{"compound": "short-circuited Cr(110)/Hf0.5Zr0.5O2(001)/Cr(110) capacitor with a polar Pca2_1 film", "system": "8 cation planes thick, ordered alloy, bcc Cr strained to fit the film, abrupt single-domain model, polarization counted from cubic fluorite, polarized from bottom to top, with one O moved from the film's outermost layer into the electrode at the bottom interface, one per 79 Å², neutral cell, planes counted from the interface that the polarization points away from", "method": "r2SCAN+rVV10", "remark": "not checked against measurements; the electrode is strained by up to 5.4%", "mean cation Bader charge in cation plane 1 [e]": 2.38, "mean cation Bader charge in cation plane 2 [e]": 2.66, "mean cation Bader charge in cation plane 3 [e]": 2.67, "mean cation Bader charge in cation plane 4 [e]": 2.67, "mean cation Bader charge in cation plane 5 [e]": 2.67, "mean cation Bader charge in cation plane 6 [e]": 2.67}